First-principles data

[HSE] NbTaO₅ (P2/m, No. 10), neutral Ta-on-Nb antisite defect, 28-atom cell: theoretical widest gap near the Fermi level = 3.434 eV, theoretical gap between filled and empty levels = 3.434 eV
[r²SCAN] HfZr₂SiO₈ (I4̄, No. 82): hole mass (harmonic mean over directions) = 2.183 m_e, energy of mixing from ZrHfO4 and ZrSiO4 in the I41/a structure = -2.043 meV/atom
[MACE-MPA-0 (machine-learned potential)] CrHf₂N₃ (Immm, No. 71): shear modulus (Hill average) = 95.44 GPa, Young's modulus (Hill average) = 249.7 GPa, Poisson's ratio (Hill average) = 0.308, longitudinal speed of sound in a polycrystal = 5.451 km/s, transverse speed of sound in a polycrystal = 2.870 km/s, elastic Debye temperature = 432.6 K
[HSE12s] BiSnNi (R3̄m, No. 166): density of states within about 0.2 eV of the Fermi level = 0.283 states/eV per atom
[r²SCAN-L] Sn₂Ag₅Pd (P3m1, No. 156), neutral Sn interstitial, 32-atom cell (remark: doubtful: the cell, or its vacuum, may be too small for this result): density of states within about 0.4 eV of the Fermi level = 0.326 states/eV per atom
[HSE] IrBa₂O₃ (Immm, No. 71) (remark: doubtful: it includes the strain energy of another functional's geometry): formation energy = -1.9 eV per atom
[GGA-PBEsol] Co₄UB (P6/mmm, No. 191), S atom occupying a B lattice site, 25% S (remark: doubtful): lattice constant a = 4.825 Å, lattice constant c = 6.949 Å, mean distance from the doped site to its 6 nearest neighbours = 2.128 Å, change in volume per atom = 2.536 %
[BEEF-vdW] Hf3CuC (Cmcm) (remark: doubtful: it includes the strain energy of another functional's geometry): formation energy = -0.5 eV per atom
[r²SCAN+rVV10] Pb2STe (C2/m), (001) surface, 14.3 Å film: electron affinity = 3.5 eV
[HSE] V4O2H7F (P1): theoretical band gap = 1.8 eV
[GGA-PBEsol] Co2PtNi (P4/mmm), neutral Co vacancy, 32-atom cell: density of states within about 0.4 eV of the Fermi level = 1.167 states/eV per atom, spin polarisation near the Fermi level = -56.91 %, net spin moment of the cell = 35.44 μB, largest spin moment on one atom = 1.854 μB
[rVV10] ZnCaAsCl (R3̄m, No. 166): bulk modulus = 36 GPa